| formula | case | method | remark | result |
|---|---|---|---|---|
| slab model of the orthorhombic Pca21 ZrO₂ (001) surface (free-standing, 3 cation layers) | polar axis: c, adsorbates: none, face labels: as-cut polarization | r²SCAN+rVV10 | not checked against measurements; the film left that phase as it relaxed, and what it became depends on the search | mean cation Bader charge in cation layer 1 (counted from the polarization's positive face) 2.60 e; mean cation Bader charge in cation layer 2 (counted from the polarization's positive face) 2.65 e; mean cation Bader charge in cation layer 3 (counted from the polarization's positive face) 2.60 e |
| slab model of the orthorhombic Pca21 Hf₀.₅Zr₀.₅O₂ (110) surface (free-standing, 8 cation layers) | polar c axis, alternating Hf/Zr planes, 3 × (O → NH) per 37 Å² surface cell on each side | r²SCAN+rVV10 | not checked against measurements | mean cation Bader charge in cation layer 1 (counted from the surface, mean of both faces) 2.53 e; mean cation Bader charge in cation layer 2 (counted from the surface, mean of both faces) 2.58 e; mean cation Bader charge in cation layer 3 (counted from the surface, mean of both faces) 2.66 e; mean cation Bader charge in cation layer 4 (counted from the surface, mean of both faces) 2.67 e |
| slab model of the orthorhombic Pca21 HfO₂ (111) surface (free-standing, 4 cation layers) | polar c axis, 45 Å² surface cell with 4 H₂O adsorbed per face and 1 H⁺ moved from the P+ face to the P− face | r²SCAN+rVV10 | not checked against measurements | mean cation Bader charge in cation layer 1 (counted from the polarization's positive face) 2.66 e; mean cation Bader charge in cation layer 2 (counted from the polarization's positive face) 2.66 e; mean cation Bader charge in cation layer 3 (counted from the polarization's positive face) 2.66 e; mean cation Bader charge in cation layer 4 (counted from the polarization's positive face) 2.66 e |
| substrate-free film of 6 cation layers cut parallel to (0001) from a wurtzite-type ZnO crystal (P63mc) | (2×2) cell, NH₂⁻(ads) on the (+) face, H⁺(ads) on the (−) face, 2 of each per 36 Å² | r²SCAN+rVV10 | not checked against measurements | mean cation Bader charge in cation layer 1 (counted from the polarization's positive face) 1.23 e; mean cation Bader charge in cation layer 2 (counted from the polarization's positive face) 1.27 e; mean cation Bader charge in cation layer 3 (counted from the polarization's positive face) 1.27 e; mean cation Bader charge in cation layer 4 (counted from the polarization's positive face) 1.27 e; mean cation Bader charge in cation layer 5 (counted from the polarization's positive face) 1.27 e; mean cation Bader charge in cation layer 6 (counted from the polarization's positive face) 1.26 e |
| freestanding corundum-type Al₂O₃ (α phase, R3̄c) nanosheet with (112̄0) faces and a thickness of 10 cation layers | indices based on a 4.8 × 4.8 × 13.0 Å unit cell, bare surfaces | r²SCAN+rVV10 | not checked against measurements | mean cation Bader charge in cation layer 1 (counted from the surface, mean of both faces) 2.50 e; mean cation Bader charge in cation layer 2 (counted from the surface, mean of both faces) 2.52 e; mean cation Bader charge in cation layer 3 (counted from the surface, mean of both faces) 2.52 e; mean cation Bader charge in cation layer 4 (counted from the surface, mean of both faces) 2.52 e; mean cation Bader charge in cation layer 5 (counted from the surface, mean of both faces) 2.52 e |
| substrate-free film of 3 cation layers cut parallel to (0001) from a wurtzite-type GaN crystal (P63mc) | bare, faces named by its polarization as cut | r²SCAN+rVV10 | not checked against measurements; the film left that phase as it relaxed, and what it became depends on the search | mean cation Bader charge in cation layer 1 (counted from the polarization's positive face) 1.63 e; mean cation Bader charge in cation layer 2 (counted from the polarization's positive face) 1.67 e; mean cation Bader charge in cation layer 3 (counted from the polarization's positive face) 1.63 e |
| unsupported 10-cation-layer slab model of the rutile (P42/mnm) TiO₂ (001) surface | (2×2) surface cell, 4 × (O → NH) substitution per face per 84 Å² | r²SCAN+rVV10 | not checked against measurements | mean cation Bader charge in cation layer 1 (counted from the surface, mean of both faces) 2.16 e; mean cation Bader charge in cation layer 2 (counted from the surface, mean of both faces) 2.27 e; mean cation Bader charge in cation layer 3 (counted from the surface, mean of both faces) 2.33 e; mean cation Bader charge in cation layer 4 (counted from the surface, mean of both faces) 2.34 e; mean cation Bader charge in cation layer 5 (counted from the surface, mean of both faces) 2.36 e |
| β-Ga₂O₃(010) slab in vacuum (10 cation layers, bulk space group C2/m) | hkl in the 12.2 × 3.0 × 5.8 Å cell setting, 7 H₂O/69 Å² adsorbed on each face | r²SCAN+rVV10 | not checked against measurements | mean cation Bader charge in cation layer 1 (counted from the surface, mean of both faces) 1.96 e; mean cation Bader charge in cation layer 2 (counted from the surface, mean of both faces) 1.96 e; mean cation Bader charge in cation layer 3 (counted from the surface, mean of both faces) 1.96 e; mean cation Bader charge in cation layer 4 (counted from the surface, mean of both faces) 1.95 e; mean cation Bader charge in cation layer 5 (counted from the surface, mean of both faces) 1.95 e |
| free-standing (110) film of 10 cation layers cut from zinc blende (F-43m) AlN | indexed using lattice parameters 4.4, 4.4 and 4.4 Å, 2×2 simulation cell, 3 HF per 54 Å² added to each of the two surfaces | r²SCAN+rVV10 | not checked against measurements | mean cation Bader charge in cation layer 1 (counted from the surface, mean of both faces) 2.42 e; mean cation Bader charge in cation layer 2 (counted from the surface, mean of both faces) 2.41 e; mean cation Bader charge in cation layer 3 (counted from the surface, mean of both faces) 2.41 e; mean cation Bader charge in cation layer 4 (counted from the surface, mean of both faces) 2.41 e; mean cation Bader charge in cation layer 5 (counted from the surface, mean of both faces) 2.41 e |
| unsupported 6-cation-layer slab model of the rutile (P42/mnm) SnO₂ (101) surface | uncapped, biaxial strain: -2% | r²SCAN+rVV10 | not checked against measurements | mean cation Bader charge in cation layer 1 (counted from the surface, mean of both faces) 2.48 e; mean cation Bader charge in cation layer 2 (counted from the surface, mean of both faces) 2.61 e; mean cation Bader charge in cation layer 3 (counted from the surface, mean of both faces) 2.61 e |